Compound & Symmetry & System & lab value & Method & Remark & Result \\
\hline
Nb3Au & Pm-3n & - & - & r2SCAN & - & N(E) within ~0.4 eV of E$_F$ 1.140 states/eV per atom \\
Co1 F3 & R$\bar{3}$c & - & ordered moment 4.4 μB (for Co, 4.2 K) & TM & - & N(E) within ~0.4 eV of E$_F$ 0.949 states/eV per atom; near-E$_F$ spin polarization -62.92 %; largest local magnetic moment (spin contribution) 2.917 Bohr magnetons \\
O12 P1 Y6 & R$\bar{3}$ & - & - & r2SCAN & - & N(E) within ~0.4 eV of E$_F$ 0.584 states/eV per atom \\
Hf1 In6 Mg2 Zr3 & I4mm & at 3 GPa & - & PBEsol & - & N(E) within ~0.4 eV of E$_F$ 0.537 states/eV per atom \\
4H(a)-TaSe$_2$ & - & - & - & HISS+SOC & - & N(E) within ~0.4 eV of E$_F$ 0.440 states/eV per atom \\
Au1 Sr2 & P$\bar{3}$m1 & - & - & r2SCAN-L & - & N(E) within ~0.4 eV of E$_F$ 0.776 states/eV per atom \\
Nb1 Se6 Sn3 Ta2 & P$\bar{6}$2m & - & - & r2SCAN & doubtful: the k-mesh, or the interpolation on it, may be too coarse & N(E) within ~0.4 eV of E$_F$ 0.401 states/eV per atom; energy relative to the composition-weighted average of TaSnSe$_2$ and NbSnSe$_2$ in their P$\bar{6}$m2 forms -1.335 meV atom⁻¹ \\
Ag4 Au4 Ba1 Ca2 Sr1 & C2/m & - & - & PBEsol & - & N(E) within ~0.4 eV of E$_F$ 0.352 states/eV per atom; ω$_{max}$(Γ) of the simulation cell 185.8 cm⁻¹; energy relative to the composition-weighted average of BaCaAu$_2$Ag$_2$ and SrCaAu$_2$Ag$_2$ in their P$\bar{3}$m1 forms 2.298 meV atom⁻¹ \\
Ru1 Ta2 V2 W1 & P4mm & - & - & PBEsol & - & N(E) within ~0.4 eV of E$_F$ 0.673 states/eV per atom; ω$_{max}$(Γ) of the simulation cell 307.4 cm⁻¹; energy relative to the composition-weighted average of Ta$_4$WRu and V$_4$WRu in their P4/mmm forms 27.53 meV atom⁻¹ \\
C1 Hf2 N5 Nb4 & P3m1 & - & - & r2SCAN+rVV10 & - & N(E) within ~0.4 eV of E$_F$ 0.361 states/eV per atom \\
W2ZnSe4 & Fd-3m & - & - & MS-B86bl & - & N(E) within ~0.4 eV of E$_F$ 0.896 states/eV per atom \\
N3 Ta2 Zr1 & P6$_3$/mmc & on the lattice of Ta2NbN3 & - & HSE06 & - & N(E) within ~0.4 eV of E$_F$ 0.263 states/eV per atom \\